First-principles data

Q: What does r2SCAN+D4 give for CH3F2NOS (P-1, No. 2) (at 2 GPa)?
A: The cell volume per atom is 9.8 Å3/atom.